Formula & System & Theory & Remark & Result \\
\hline
(0001) facet of wurtzite-type ZnO bearing 5.6 bridging hydroxyl (OH) groups per square nanometer & bis(ethylcyclopentadienyl)ruthenium adsorbed on a full inhibitor layer of aniline (bound by aniline + OH* → C6H6N* + H2O; 4.9 per nm²), less one molecule per cell,, 1.44 nm² surface unit cell, gas-phase pressure of 10 Pa & transition-state theory on rev-vdW-DF2//r2SCAN+rVV10 & not checked against measurements; the polar slab has an unscreened field; with estimated vibrations & log10(θ) at adsorption-desorption equilibrium for the intact molecule, 250 °C, reactions ignored -9.5 \\
OH-terminated amorphous HfO2 (6.7 OH nm⁻²) & reaction O-H* + InMe3 → O-InMe2* + CH4 (InMe3 = trimethylindium) at a full inhibitor layer of butanethiol (bound by BuSH + OH* → C4H9S* + H2O; 3.3 per nm²), less one molecule per cell,, A = 1.19 nm² per cell & optB88-vdW//r2SCAN+rVV10 & not checked against measurements; one patch of a glass that a learned potential made & transition-state energy referenced to the reactants at infinite separation -0.34 eV; barrier height measured from the adsorbed state 0.74 eV; ΔETS, inhibited minus uninhibited surface, each at its best site 0.40 eV; reaction energy with the products still adsorbed, referenced to the separated reactants -2.00 eV; energy of the separated products relative to the separated reactants -1.78 eV \\
clean tungsten (110) surface & reaction WOCl4 → WOCl3* + Cl* at a full inhibitor layer of (dimethylamino)trimethylsilane (bound by SiMe3(NMe2) → SiC5H14N* + ½ H2; 2.0 per nm²), less one molecule per cell,, A = 1.48 nm² per cell & optB88-vdW//r2SCAN+rVV10 & not checked against measurements & reaction energy with the products still adsorbed, referenced to the separated reactants -6.12 eV \\
amorphous SiO2 with 4.1 OH per nm² & H2O adsorbed on a full inhibitor layer of butyltrihydroxysilane (bound by Si(nBu)(OH)3 + H* → SiC4H11O2* + H2O; 2.8 per nm²), 1.45 nm² cell, gas at 10 Pa & transition-state theory on optB88-vdW//r2SCAN+rVV10 & r2SCAN+rVV10 missed its lab check on layers' densities and losses; one patch of a glass that a learned potential made; the slab has a lower form & log10(θ) at adsorption-desorption equilibrium for the intact molecule, 250 °C, reactions ignored -3.8 \\
Si(100)-(2×1):Cl with one Cl per dimer atom & reaction MoCl5 → MoCl4* + Cl* (opening one of the surface's Si-Si bonds), A = 1.18 nm² per cell & r2SCAN+rVV10 & the path runs on past a lower product & product-state length of the newly formed Mo–Si bond 2.60 Å; product-state length of the newly formed Cl–Si bond 2.14 Å \\
amorphous MoO3 with 4.1 OH per nm² (a model of molybdenum's native oxide) & reaction O-H* + HfCl4 → O-HfCl3* + HCl at a full inhibitor layer of pyridine (bound by pyridine → C5H4N* + H*; 2.0 per nm²), less one molecule per cell,, 1.46 nm² cell & rev-vdW-DF2//r2SCAN+rVV10 & not checked against measurements; one patch of a glass that a learned potential made & energy of the separated products relative to the separated reactants -0.81 eV \\
pristine (100) surface of TiN & tricarbonyl(trimethylenemethane)ruthenium adsorbed on a full inhibitor layer of phenylphosphonic acid (bound by PhPO3H2 → PC6H6O3* + ½ H2; 4.5 per nm²), A = 1.78 nm² per cell & transition-state theory on optB88-vdW//r2SCAN+rVV10 & not checked against measurements; its electronic state is in doubt; with estimated vibrations & common logarithm of k_des in s⁻¹ for the molecularly adsorbed species leaving intact at 150 °C 12.6 \\
clean copper (111) surface & reaction RuO4 → RuO4* (between the inhibitors) at a full inhibitor layer of thiophene (bound by thiophene → C4H3S* + ½ H2; 4.7 per nm²), 1.48 nm² surface unit cell, gas-phase pressure of 10 Pa & transition-state theory on optB88-vdW//r2SCAN+rVV10 & not checked against measurements; from a constrained structure, not a true saddle; the inhibitors move aside, over an unknown barrier; the top may be a constrained point on the way into the layer; with estimated vibrations & log10 of the backward rate constant (s⁻¹) at 250 °C 2.0; log10 of the reactive sticking probability at 250 °C -2.2 \\